Relaxed structures from a DFT study of interstitial Ag at the perfect screw dislocation in Ge (Fd-3m)

They can include metastable forms and reference structures, such as a clean host or a free molecule. Learned potentials proposed many of the starting structures, and made any amorphous part.

The defect in the dipole's cell (AgGe576, charge -3), relaxed in r2SCAN:
577
Lattice="21.2816 -19.7002 2.0054 20.7081 19.7002 -2.014 0 0 16.0607" pbc="T T T"
Ge 30.173 10.258 -1.003
Ge 27.84 9.484 -0.767
Ge 13.864 6.901 -0.659
Ge 13.872 9.36 -0.723
Ge 25.52 6.203 -0.566
Ge 16.189 10.203 -0.582
Ge 23.175 10.289 -0.566
Ge 16.19 12.663 -0.554
Ge 25.49 13.596 -0.606
Ge 18.553 6.134 -0.489
Ge 20.866 6.983 -0.476
Ge 20.859 9.442 -0.518
Ge 23.171 12.749 -0.515
Ge 18.504 13.508 -0.47
Ge 18.584 3.677 -0.338
Ge 18.481 15.966 -0.329
Ge 20.784 16.824 -0.309
Ge 20.716 19.279 -0.055
Ge 16.446 0.376 -0.031
Ge 40.805 0.404 0.005
Ge 14.19 -0.484 0.064
Ge 5.839 0.482 0.101
Ge 25.753 -3.658 0.392
Ge 14.121 -2.944 0.373
Ge 5.709 2.927 0.373
Ge 36.06 3.618 0.379
Ge 33.743 2.745 0.521
Ge 28.072 -2.811 0.553
Ge 8.041 3.671 0.614
Ge 11.827 -6.295 0.742
Ge 11.842 -3.875 0.652
Ge 8.046 6.15 0.727
Ge 30.452 -6.97 0.876
Ge 31.354 6.971 0.881
Ge 10.359 9.417 1.006
Ge 31.358 9.429 0.954
Ge 9.472 -6.984 1.081
Ge 10.362 6.952 1.085
Ge 32.761 -6.153 1.225
Ge 29.003 6.261 1.214
Ge 12.693 10.196 1.234
Ge 32.772 -3.653 1.329
Ge 28.98 3.83 1.295
Ge 26.675 10.297 1.289
Ge 26.678 12.764 1.349
Ge 7.069 -2.767 1.437
Ge 12.753 2.789 1.401
Ge 15.051 6.099 1.397
Ge 17.366 9.397 1.44
Ge 24.35 9.477 1.424
Ge 15.013 13.482 1.439
Ge 22.04 6.169 1.539
Ge 17.369 6.939 1.491
Ge 24.354 7.018 1.453
Ge 19.68 10.243 1.489
Ge 19.674 12.701 1.53
Ge 21.986 13.549 1.517
Ge 4.758 -3.636 1.573
Ge 35.114 -2.945 1.582
Ag 31.6 -0.455 1.61
Ge 26.696 2.931 1.585
Ge 15.068 3.638 1.56
Ge 10.758 -0.571 1.676
Ge 19.759 2.856 1.704
Ge 22.062 3.709 1.683
Ge 21.956 16.006 1.666
Ge 34.946 -0.503 1.871
Ge 26.661 0.476 1.906
Ge 17.54 -0.455 2.036
Ge 24.398 -0.395 1.992
Ge 2.291 0.44 1.988
Ge 12.974 0.367 1.981
Ge 19.839 0.403 1.982
Ge 37.279 0.381 1.984
Ge 6.969 -0.341 2.133
Ge 20.039 -16.841 2.267
Ge 22.344 -15.985 2.287
Ge 22.238 -3.697 2.294
Ge 17.596 -2.913 2.268
Ge 24.544 -2.846 2.335
Ge 37.249 2.83 2.34
Ge 22.32 -13.526 2.427
Ge 19.957 -7.001 2.433
Ge 22.271 -6.155 2.446
Ge 15.292 -3.76 2.38
Ge 4.541 3.745 2.385
Ge 17.652 -12.768 2.472
Ge 24.634 -12.682 2.51
Ge 17.648 -10.307 2.524
Ge 24.634 -10.222 2.54
Ge 19.965 -9.461 2.475
Ge 15.302 -6.216 2.524
Ge 15.33 -13.612 2.563
Ge 26.957 -6.916 2.617
Ge 10.628 -2.901 2.598
Ge 12.985 -9.5 2.729
Ge 26.95 -9.375 2.679
Ge 12.989 -7.049 2.737
Ge 29.314 -3.638 2.692
Ge 9.201 3.009 2.744
Ge 32.543 3.639 2.661
Ge 29.295 -6.114 2.826
Ge 32.539 6.108 2.816
Ge 9.101 0.599 3.045
Ge 30.177 10.268 3.015
Ge 33.979 -7.045 3.227
Ge 8.302 -6.122 3.157
Ge 30.194 3.039 3.245
Ge 11.547 6.108 3.16
Ge 8.321 -3.651 3.288
Ge 30.035 0.63 3.336
Ge 11.548 3.641 3.315
Ge 27.844 7.02 3.282
Ge 13.867 9.393 3.292
Ge 27.847 9.482 3.272
Ge 31.608 -2.837 3.395
Ge 13.87 6.927 3.359
Ge 16.192 10.209 3.43
Ge 23.171 10.281 3.447
Ge 25.485 13.584 3.397
Ge 18.545 6.127 3.523
Ge 25.521 6.206 3.456
Ge 20.86 6.976 3.535
Ge 20.855 9.436 3.494
Ge 16.187 12.667 3.456
Ge 23.168 12.741 3.497
Ge 18.499 13.515 3.544
Ge 36.289 -3.76 3.59
Ge 3.55 -2.836 3.639
Ge 16.262 2.816 3.626
Ge 25.531 3.751 3.591
Ge 38.593 -2.912 3.699
Ge 23.231 2.894 3.712
Ge 18.573 3.667 3.673
Ge 18.481 15.975 3.686
Ge 20.783 16.827 3.708
Ge 38.527 -0.454 3.933
Ge 27.887 -0.382 3.91
Ge 3.385 -0.391 3.984
Ge 21.005 -0.423 4.015
Ge 16.306 0.368 3.99
Ge 23.288 0.439 3.984
Ge 33.953 0.382 4.037
Ge 40.831 0.404 3.985
Ge 20.701 19.28 3.98
Ge 13.989 -0.5 4.112
Ge 5.64 0.466 4.08
Ge 23.52 -16.806 4.267
Ge 18.858 -16.03 4.306
Ge 18.765 -3.733 4.292
Ge 21.068 -2.877 4.27
Ge 21.146 -12.723 4.445
Ge 18.789 -6.191 4.434
Ge 25.736 -3.651 4.41
Ge 14.12 -2.945 4.386
Ge 5.709 2.926 4.388
Ge 36.067 3.645 4.415
Ge 18.83 -13.57 4.458
Ge 25.806 -13.499 4.522
Ge 21.139 -10.263 4.485
Ge 16.479 -9.492 4.548
Ge 23.456 -9.42 4.532
Ge 16.476 -7.033 4.519
Ge 23.45 -6.96 4.481
Ge 14.161 -12.791 4.623
Ge 25.767 -6.115 4.579
Ge 11.788 -3.688 4.63
Ge 28.051 -2.801 4.564
Ge 31.757 -0.548 4.564
Ge 33.75 2.804 4.583
Ge 28.128 -12.683 4.69
Ge 14.164 -10.335 4.687
Ge 28.131 -10.226 4.703
Ge 11.782 -6.167 4.744
Ge 7.987 3.858 4.667
Ge 8.002 6.278 4.757
Ge 30.467 -6.986 4.896
Ge 31.356 6.956 4.893
Ge 30.461 -9.445 4.965
Ge 10.364 9.423 5.023
Ge 31.355 9.419 4.966
Ge 9.466 -6.969 5.105
Ge 10.358 6.965 5.093
Ge 32.822 -6.287 5.222
Ge 32.857 -3.86 5.32
Ge 29.034 6.173 5.253
Ge 12.696 10.199 5.276
Ge 26.658 10.318 5.299
Ge 7.076 -2.806 5.421
Ge 12.762 2.749 5.446
Ge 29.017 3.697 5.371
Ge 15.049 6.085 5.408
Ge 24.343 9.475 5.44
Ge 26.661 12.774 5.366
Ge 17.367 6.933 5.506
Ge 24.344 7.017 5.469
Ge 17.365 9.395 5.454
Ge 19.681 10.242 5.502
Ge 19.677 12.703 5.541
Ge 15.024 13.474 5.462
Ge 21.992 13.554 5.529
Ge 4.761 -3.655 5.575
Ge 35.133 -2.938 5.606
Ge 26.693 2.93 5.606
Ge 15.074 3.618 5.579
Ge 22.032 6.172 5.553
Ge 9.069 0.554 5.69
Ge 19.751 2.857 5.715
Ge 22.054 3.714 5.695
Ge 21.965 16.014 5.679
Ge 35.202 -0.48 5.929
Ge 26.78 0.486 5.917
Ge 17.535 -0.458 6
Ge 6.854 -0.385 5.999
Ge 24.48 -0.391 6.014
Ge 19.818 0.402 5.967
Ge 37.454 0.379 6.012
Ge 12.861 0.324 6.146
Ge 2.291 0.438 6.052
Ge 20.044 -16.844 6.275
Ge 22.349 -15.995 6.297
Ge 22.242 -3.69 6.314
Ge 17.588 -2.913 6.275
Ge 37.281 2.825 6.35
Ge 22.325 -13.535 6.44
Ge 15.286 -3.765 6.399
Ge 24.55 -2.84 6.362
Ge 4.538 3.742 6.396
Ge 17.657 -12.756 6.492
Ge 24.639 -12.691 6.526
Ge 17.652 -10.297 6.541
Ge 19.968 -9.455 6.493
Ge 19.96 -6.996 6.453
Ge 15.302 -6.222 6.531
Ge 22.274 -6.15 6.464
Ge 15.34 -13.595 6.593
Ge 24.631 -10.234 6.554
Ge 26.951 -6.956 6.627
Ge 9.199 2.882 6.613
Ge 12.978 -9.499 6.714
Ge 26.956 -9.42 6.688
Ge 12.98 -7.039 6.701
Ge 29.279 -3.682 6.688
Ge 32.505 3.635 6.711
Ge 29.278 -6.146 6.837
Ge 10.629 -3.024 6.76
Ge 32.523 6.108 6.841
Ge 30.172 10.26 7.027
Ge 31.777 -0.672 7.148
Ge 10.729 -0.614 7.06
Ge 8.281 -6.12 7.179
Ge 11.527 6.1 7.168
Ge 33.986 -7.046 7.288
Ge 8.283 -3.655 7.334
Ge 31.631 -3.087 7.274
Ge 11.508 3.63 7.298
Ge 27.827 7.044 7.258
Ge 13.875 9.354 7.304
Ge 27.836 9.493 7.262
Ge 30.194 2.885 7.384
Ge 13.865 6.897 7.369
Ge 16.191 10.199 7.446
Ge 25.488 13.598 7.422
Ge 18.551 6.135 7.54
Ge 25.517 6.203 7.466
Ge 20.857 9.443 7.512
Ge 23.173 10.29 7.463
Ge 16.195 12.657 7.474
Ge 23.169 12.751 7.515
Ge 36.303 -3.772 7.6
Ge 3.568 -2.838 7.646
Ge 25.524 3.746 7.612
Ge 20.864 6.984 7.553
Ge 18.506 13.506 7.56
Ge 38.6 -2.913 7.725
Ge 16.278 2.825 7.651
Ge 23.22 2.895 7.722
Ge 18.582 3.678 7.692
Ge 18.488 15.964 7.703
Ge 20.789 16.824 7.723
Ge 33.909 0.324 7.906
Ge 38.56 -0.46 7.997
Ge 3.522 -0.389 8.008
Ge 20.967 -0.423 8.013
Ge 27.839 -0.397 8.011
Ge 16.444 0.377 7.997
Ge 23.261 0.438 7.966
Ge 40.833 0.406 8.027
Ge 20.723 19.278 7.979
Ge 14.189 -0.483 8.094
Ge 5.837 0.481 8.13
Ge 23.516 -16.805 8.291
Ge 18.875 -16.021 8.32
Ge 18.756 -3.727 8.305
Ge 21.058 -2.876 8.284
Ge 30.046 0.563 8.332
Ge 18.78 -6.187 8.449
Ge 25.747 -3.664 8.424
Ge 14.121 -2.943 8.402
Ge 5.707 2.925 8.403
Ge 36.073 3.623 8.416
Ge 18.841 -13.564 8.471
Ge 25.809 -13.502 8.545
Ge 21.153 -12.72 8.456
Ge 21.144 -10.262 8.498
Ge 23.459 -9.42 8.545
Ge 16.467 -7.034 8.536
Ge 23.451 -6.962 8.496
Ge 14.146 -12.777 8.643
Ge 16.474 -9.492 8.565
Ge 25.769 -6.125 8.588
Ge 28.062 -2.816 8.587
Ge 33.763 2.753 8.564
Ge 8.039 3.668 8.644
Ge 14.147 -10.309 8.701
Ge 28.127 -10.216 8.749
Ge 11.842 -3.875 8.682
Ge 28.122 -12.668 8.757
Ge 11.826 -6.294 8.772
Ge 8.045 6.146 8.758
Ge 30.465 -6.988 8.91
Ge 31.351 6.975 8.913
Ge 30.464 -9.449 8.985
Ge 10.36 9.407 9.039
Ge 31.358 9.433 8.983
Ge 9.471 -6.983 9.111
Ge 10.362 6.945 9.116
Ge 28.996 6.282 9.244
Ge 32.794 -6.221 9.259
Ge 28.98 3.86 9.331
Ge 12.7 10.169 9.272
Ge 26.671 10.306 9.317
Ge 32.824 -3.76 9.365
Ge 12.752 2.789 9.432
Ge 15.05 6.102 9.429
Ge 26.676 12.771 9.378
Ge 7.067 -2.765 9.467
Ge 17.369 6.939 9.522
Ge 24.35 7.022 9.483
Ge 17.365 9.397 9.472
Ge 24.347 9.48 9.454
Ge 19.679 10.243 9.52
Ge 15.021 13.465 9.472
Ge 21.985 13.549 9.549
Ge 4.755 -3.634 9.603
Ge 35.137 -2.961 9.613
Ge 26.702 2.926 9.615
Ge 15.067 3.64 9.592
Ge 22.037 6.172 9.569
Ge 19.673 12.701 9.563
Ge 10.757 -0.57 9.705
Ge 19.755 2.857 9.735
Ge 22.057 3.712 9.714
Ge 21.955 16.006 9.7
Ge 35.065 -0.514 9.897
Ge 26.632 0.465 9.93
Ge 24.375 -0.396 10.022
Ge 2.295 0.44 10.021
Ge 12.974 0.368 10.012
Ge 19.829 0.404 10.014
Ge 37.355 0.373 10.011
Ge 17.533 -0.454 10.068
Ge 6.965 -0.341 10.164
Ge 20.048 -16.84 10.294
Ge 22.35 -15.984 10.316
Ge 22.235 -3.698 10.325
Ge 17.593 -2.912 10.3
Ge 15.29 -3.76 10.411
Ge 24.539 -2.845 10.364
Ge 37.271 2.824 10.367
Ge 4.541 3.744 10.417
Ge 22.323 -13.526 10.457
Ge 17.657 -12.765 10.504
Ge 24.636 -12.684 10.54
Ge 19.966 -9.461 10.505
Ge 19.956 -7.001 10.464
Ge 22.269 -6.155 10.476
Ge 15.338 -13.609 10.596
Ge 17.65 -10.305 10.554
Ge 24.633 -10.225 10.57
Ge 26.957 -6.924 10.645
Ge 15.302 -6.215 10.555
Ge 10.628 -2.9 10.627
Ge 26.949 -9.381 10.709
Ge 29.314 -3.66 10.709
Ge 32.546 3.65 10.687
Ge 12.984 -9.498 10.76
Ge 12.988 -7.047 10.768
Ge 9.2 3.009 10.775
Ge 32.544 6.114 10.844
Ge 29.294 -6.129 10.85
Ge 30.079 0.613 10.94
Ge 30.176 10.273 11.045
Ge 9.099 0.599 11.075
Ge 8.301 -6.119 11.186
Ge 11.546 6.106 11.193
Ge 33.994 -7.083 11.269
Ge 8.32 -3.648 11.318
Ge 30.2 3.02 11.254
Ge 11.547 3.639 11.347
Ge 27.835 7.041 11.305
Ge 13.867 9.389 11.336
Ge 27.842 9.496 11.3
Ge 31.64 -2.95 11.353
Ge 13.87 6.924 11.397
Ge 25.485 13.585 11.429
Ge 25.519 6.21 11.484
Ge 20.855 9.436 11.526
Ge 16.192 10.206 11.465
Ge 23.17 10.282 11.479
Ge 16.187 12.662 11.494
Ge 23.168 12.742 11.528
Ge 36.3 -3.779 11.619
Ge 25.53 3.753 11.613
Ge 18.544 6.128 11.556
Ge 20.859 6.977 11.567
Ge 18.499 13.514 11.58
Ge 38.599 -2.918 11.733
Ge 3.549 -2.837 11.672
Ge 16.261 2.817 11.658
Ge 23.229 2.897 11.741
Ge 18.571 3.668 11.706
Ge 18.478 15.974 11.724
Ge 20.78 16.827 11.744
Ge 27.96 -0.342 11.879
Ge 38.549 -0.46 11.977
Ge 3.383 -0.391 12.02
Ge 20.996 -0.422 12.047
Ge 16.304 0.369 12.023
Ge 23.275 0.442 12.012
Ge 34.025 0.38 11.988
Ge 40.845 0.402 12.026
Ge 20.698 19.279 12.026
Ge 31.822 -0.603 12.126
Ge 13.988 -0.499 12.144
Ge 5.638 0.466 12.114
Ge 23.522 -16.806 12.299
Ge 18.871 -16.028 12.336
Ge 18.764 -3.732 12.323
Ge 21.067 -2.876 12.301
Ge 25.749 -3.638 12.432
Ge 14.12 -2.944 12.418
Ge 5.708 2.927 12.42
Ge 36.079 3.644 12.436
Ge 18.837 -13.568 12.488
Ge 21.151 -12.72 12.476
Ge 21.143 -10.259 12.515
Ge 16.477 -7.032 12.549
Ge 23.455 -6.954 12.509
Ge 18.79 -6.189 12.465
Ge 25.806 -13.501 12.553
Ge 16.481 -9.489 12.578
Ge 23.46 -9.416 12.561
Ge 25.774 -6.106 12.604
Ge 28.063 -2.77 12.564
Ge 33.769 2.792 12.587
Ge 14.165 -12.786 12.652
Ge 28.127 -12.687 12.721
Ge 14.166 -10.331 12.717
Ge 28.128 -10.23 12.733
Ge 11.788 -3.687 12.66
Ge 7.987 3.859 12.699
Ge 11.782 -6.165 12.774
Ge 8.001 6.279 12.788
Ge 30.462 -6.995 12.924
Ge 31.358 6.965 12.916
Ge 30.458 -9.452 12.995
Ge 31.356 9.426 12.994
Ge 9.466 -6.965 13.134
Ge 10.357 6.967 13.125
Ge 10.362 9.426 13.056
Ge 32.82 -6.314 13.25
Ge 32.838 -3.896 13.326
Ge 29.014 3.719 13.348
Ge 29.033 6.186 13.26
Ge 12.689 10.211 13.317
Ge 26.659 10.318 13.334
Ge 15.049 6.084 13.444
Ge 26.662 12.774 13.399
Ge 7.075 -2.805 13.451
Ge 12.762 2.748 13.478
Ge 17.367 6.934 13.54
Ge 24.345 7.018 13.499
Ge 17.366 9.395 13.488
Ge 24.344 9.476 13.471
Ge 19.682 10.241 13.534
Ge 15.017 13.477 13.496
Ge 4.761 -3.655 13.608
Ge 35.115 -2.967 13.618
Ge 26.697 2.935 13.626
Ge 15.074 3.617 13.612
Ge 22.033 6.172 13.584
Ge 19.678 12.702 13.574
Ge 21.993 13.553 13.562
Ge 9.07 0.554 13.722
Ge 19.752 2.857 13.746
Ge 22.055 3.714 13.725
Ge 21.965 16.013 13.712
Ge 35.177 -0.513 13.933
Ge 26.805 0.489 13.895
Ge 17.537 -0.458 14.033
Ge 6.855 -0.384 14.031
Ge 24.496 -0.387 14.022
Ge 19.82 0.403 14.002
Ge 37.43 0.368 14.04
Ge 2.289 0.437 14.091
Ge 12.861 0.324 14.178
Ge 20.048 -16.845 14.308
Ge 22.351 -15.994 14.329
Ge 22.248 -3.687 14.341
Ge 17.589 -2.912 14.306
Ge 15.287 -3.764 14.43
Ge 24.56 -2.835 14.385
Ge 37.275 2.817 14.378
Ge 4.538 3.744 14.429
Ge 22.327 -13.535 14.472
Ge 17.661 -12.755 14.52
Ge 19.97 -9.453 14.523
Ge 19.963 -6.994 14.483
Ge 22.278 -6.146 14.493
Ge 15.344 -13.595 14.62
Ge 24.64 -12.689 14.557
Ge 17.654 -10.296 14.571
Ge 24.631 -10.232 14.585
Ge 15.303 -6.22 14.562
Ge 9.2 2.882 14.644
Ge 12.979 -9.494 14.743
Ge 26.956 -9.417 14.717
Ge 12.981 -7.036 14.731
Ge 26.95 -6.952 14.653
Ge 29.263 -3.669 14.691
Ge 31.702 -0.63 14.709
Ge 32.53 3.657 14.712
Ge 10.629 -3.023 14.79
Ge 29.272 -6.134 14.857
Ge 32.53 6.123 14.864
Ge 10.728 -0.614 15.092
Ge 8.282 -6.121 15.21
Ge 31.606 -3.019 15.225
Ge 11.527 6.102 15.199
Ge 33.973 -7.028 15.331
Ge 11.509 3.631 15.328
Ge 27.835 7.033 15.286
Ge 8.283 -3.655 15.364
Ge 30.207 2.966 15.353
Ge 36.282 -3.769 15.629
Ge 25.528 3.746 15.635
Ge 3.569 -2.839 15.678
Ge 16.281 2.823 15.682
Ge 23.225 2.894 15.75
Ge 38.583 -2.912 15.757
Ge 33.794 0.318 15.86
Ge 30.017 0.595 15.942
Ge 38.52 -0.459 16.039
Ge 3.525 -0.389 16.041
Ge 20.984 -0.421 16.041
Ge 27.82 -0.398 16.024
Ge 23.286 0.437 15.989
Ge 23.515 -16.804 16.324
Ge 18.87 -16.025 16.35
Ge 18.76 -3.725 16.335
Ge 21.065 -2.875 16.313
Ge 18.838 -13.568 16.501
Ge 21.151 -12.721 16.487
Ge 21.144 -10.262 16.529
Ge 23.453 -6.959 16.526
Ge 18.783 -6.185 16.479
Ge 25.809 -13.499 16.577
Ge 16.477 -9.489 16.594
Ge 23.459 -9.418 16.576
Ge 16.47 -7.031 16.566
Ge 25.773 -6.12 16.617
Ge 14.152 -12.768 16.668
Ge 14.151 -10.303 16.729
Ge 28.123 -12.663 16.788
Ge 28.125 -10.209 16.779
Ge 30.462 -9.436 17.015
